When cubic TaMn3 (#225) (double counting: fixed, bands: r2scan, kelvin: 600, wavelength: 5000) is calculated with r2SCAN+DMFT at 600 K with a fixed double counting, the energy gap of the paramagnetic phase in the DMFT optical-response calculation is 0.0 eV, the reflectivity at 5000 nm (DMFT) is 87 %, the α_DMFT(λ = 5000 nm) is 34.2 per μm, the ∫σ_DMFT(ω)dω/∫σ_band(ω)dω for ħω below 0.5 eV is 79 %, the solar absorptance αs of a planar surface (DMFT) is 35.9 % and the T_vis of a 10 nm metal film from DMFT is 19 %.

We ran r²SCAN on monoclinic SrRhBi (#14) and found that its spin polarization of the current (negative for minority spin) is 0.00 %, its lowest intraband plasma frequency over all polarization directions is 1.44 eV, its largest principal plasma frequency is 2.28 eV, its ρ0λ is 55.4 10⁻¹⁶ Ω m², its resistivity times electron mean free path along the axis where the product is smallest is 40.3 10⁻¹⁶ Ω m² and its ρ × λ (worst-case axis) is 95.2 10⁻¹⁶ Ω m².

We ran r²SCAN on a (1 0 2) slab of orthorhombic BaPd2Bi (#62) and found that its work function φ is 2.90 eV.

We ran r2SCAN+D4 on rhombohedral AlTe (#160) and found that its rigidity modulus is 15 GPa and its elastic modulus is 37 GPa.

We ran r2SCAN+rVV10 on orthorhombic UHf4N6 (#63) and found that its formation energy per atom is -1.95 eV per atom.

When ZrTe (P-6m2) is calculated with r²SCAN, the spin polarization of the current (negative for minority spin) is 0.00 %, the lowest intraband plasma frequency over all polarization directions is 0.95 eV, the largest principal plasma frequency is 1.19 eV, the ρ0λ is 156.0 10⁻¹⁶ Ω m², the resistivity times electron mean free path along the axis where the product is smallest is 126.8 10⁻¹⁶ Ω m² and the ρ × λ (worst-case axis) is 176.4 10⁻¹⁶ Ω m².

When LaIn4 (Imma) is calculated with r²SCAN, the total magnetic moment per atom is 0.00 μ_B/atom.

When orthorhombic CaVO3 (#62) is calculated with r2SCAN+U, the max. atomic moment is 0.75 μ_B, the saturation magnetization is 0.00 T and the energy change from FM to the most stable non-FM ordering is -35 meV per magnetic atom.

When monoclinic Ca3Al2N4 (#15) is calculated with HSE06, the calculated direct gap Eg^dir is 3.75 eV.

When orthorhombic V6Mo5Fe (#71) is calculated with r²SCAN, the plasma frequency anisotropy ωp,mid/ωp,max along the principal axes is 0.89, the flat-surface absorptance averaged over the solar spectrum is 33 %, the light transmittance τv of a layer of thickness 10 nm under daylight illumination is 15 %, the negative of the ratio of the real to the imaginary part of the permittivity at 633 nm is 0.08, the reflectance at 633 nm is 61 % and the difference in reflectivity between polarization directions at a wavelength of 633 nm is 1 points.

We ran phonons alone in PBEsol, at 300 K on orthorhombic Sc4GeS2 (#63) and found that its electron mean free path at 300 K is 2.5 nm.

When Sr6CdHf(BO3)6 (R-3) is calculated with r²SCAN, the calculated direct gap Eg^dir is 4.96 eV.